DFT results

Formula; Space group; Case; Functional; Remark; Result
Ti3Al; P63/mmc; -; WC; -; calculated gap between filled and empty levels 0.000 eV
FeSb2O6; -; slab model of the (100) surface, about 9 Å thick, with S for the outermost O; LDA; -; largest spin moment on one atom 3.755 μB
Pb6Cd2SeTe7; Pm; neutral oxygen interstitial defect (O_i), 32-atom cell, from the pure elements; MS0; doubtful: it includes the strain energy of another functional's geometry; defect formation energy -0.86 eV
Na6MgSn2(0 0 1) slab; C2/m; 9.2 Å film; LDA; doubtful: it includes the strain energy of another functional's geometry; surface energy 0.29 J/m²
YAuBi2(1 0 0) slab; P4/nmm; 9.2 Å film; r2SCAN; -; work function 3.90 eV
Zn2SnSe4; P-42m; neutral vacant tin site (Va_Sn), 28-atom cell, from the pure elements; PBEsol; -; defect formation energy 2.39 eV
Ni3In; Pm-3m; V substituting for In, 1 in 8; r2SCAN; -; "density of states within about 0.4 eV of the Fermi level 0.717 states/eV per atom; spin polarisation near the Fermi level -45.37 %; net spin moment of the cell 5.437 μB; largest spin moment on one atom 0.539 μB"
6R-TaSe2; R3m; La substituting for Ta (site 1 of 2), 1 in 8; optB88-vdW; doubtful: the cells may differ in a second way, such as a distortion that only some of them made, so their differences needn't come from the stated change; density of states within about 0.4 eV of the Fermi level 0.487 states/eV per atom
Ti6Al2N; P-3m1; zinc-on-aluminum substitution (Zn_Al), 1 in 6; LDA; -; density of states within about 0.4 eV of the Fermi level 1.026 states/eV per atom
Sc2WBiO8(0 1 0) slab; Cmmm; 3.4 Å film; TASK; -; density of states within about 0.2 eV of the Fermi level 0.078 states/eV per atom
Zr2AuGe2; P4/mbm; -; r2SCAN+SOC; -; density of states within about 0.4 eV of the Fermi level 0.392 states/eV per atom
Al2BAs3(0 1 0) slab; Imm2; 22.8 Å film; HSE06; -; ionization potential 5.04 eV
HfAuIn(11-20) slab; P-6m2; 9.3 Å film; PBEsol; -; work function 4.48 eV
NaMoF6(0 0 1) slab; Fm-3m; 12.5 Å film; SCAN+rVV10; -; net moment 0.12 μB per atom
bridgmanite (MgSiO3); -; indium-on-magnesium substitution (In_Mg), 1 in 8; HSE06; -; "lattice constant a 4.957 Å; lattice constant b 6.951 Å; lattice constant c 4.834 Å; mean distance from the doped site to its 8 nearest neighbours 2.362 Å; change in volume per atom 3.030 %"
KMgSbCl6; P312; -; PET-OMat-S (machine-learned potential); -; bulk modulus 15 GPa
WRu3Al2; -; slab model of the (110) surface, about 8 Å thick ({110} on the underlying cubic axes), with Ga for the outermost Al; PBEsol; -; work function 4.87 eV
CsHg2TlTe4; I222; -; PBEsol; -; energy of formation -0.30 eV per atom
Co2AlSi2; P-3m1; cadmium-on-aluminum substitution (Cd_Al), 1 in 9; r2SCAN+rVV10+SOC; -; density of states within about 0.4 eV of the Fermi level 0.350 states/eV per atom
K2NaInP2; C2/c; selenium-on-phosphorus substitution (Se_P), 1 in 8; MACE-MPA-0 (machine-learned potential); -; substitution energy -1.29 eV
Na2In2GeSe6; Cc; neutral sodium-on-indium antisite defect (Na_In) (site 2 of 2), 44-atom cell; Hartree-Fock; -; "net spin moment of the cell 2 μB; largest spin moment on one atom 0.582 μB"
chalcopyrite CdSiP2; -; selenium-on-silicon substitution (Se_Si), 1 in 8; r2SCAN; -; "lattice constant a 5.719 Å; lattice constant c 10.64 Å; mean distance from the doped site to its 4 nearest neighbours 2.511 Å; change in volume per atom 2.362 %"
Sc4Rh2CoPd; R-3m; neutral cobalt-on-palladium antisite defect (Co_Pd), 32-atom cell, from the pure elements; r2SCAN+rVV10; doubtful: the cells may be in different spin or electronic states, so their differences needn't come from the stated change; defect formation energy 0.27 eV
Be2CuGaTe4; I-42m; selenium-on-tellurium substitution (Se_Te), 1 in 16; HSE06; doubtful: it includes the strain energy of another functional's geometry; substitution energy -0.46 eV
ThIrBi(1 1 0) slab; F-43m; 4.8 Å film; r2SCAN; -; ionization potential 3.44 eV
W6Si3C2N; P2; -; r2SCAN; -; "density 13.04 g/cm³; mean distance to the nearest neighbour 2.275 Å; lattice constant a 4.119 Å; lattice constant b 6.138 Å; lattice constant c 6.380 Å; β of the conventional cell 104.7 °"
Fe2GeO5(0 1 0) slab; Cmcm; 9.8 Å film; HSE06; -; ionization potential 7.63 eV
AgCd2GaSe4(1 0 0) slab; I-42m; 9.0 Å film; HISS; -; electron affinity 4.53 eV
La2Pd3AuGa4; P-4m2; neutral vacant gallium site (Va_Ga) (site 2 of 3), 30-atom cell; r2SCAN; -; density of states within about 0.4 eV of the Fermi level 0.631 states/eV per atom
ScZn2Ga2; I4/mmm; -; HISS; -; calculated band gap 0.00 eV
AgCd2TlS4; I-42m; tellurium-on-sulfur substitution (Te_S), 1 in 16; r2SCAN; -; "calculated widest gap near the Fermi level 0.587 eV; calculated gap between filled and empty levels 0.503 eV"
MgCdZnSe3(11-20) slab; P3m1; 8.3 Å film; PBEsol; -; electron affinity 3.98 eV